Calculated properties

Fr2RbTaTe4 (I-42m)
functional: r²SCAN+rVV10
remark: elastically unstable
elastic constant C11: 28.7 GPa
elastic constant C12: 4.8 GPa
elastic constant C13: 4.6 GPa
elastic constant C33: 28.0 GPa
elastic constant C44: -2.7 GPa
elastic constant C66: -2.0 GPa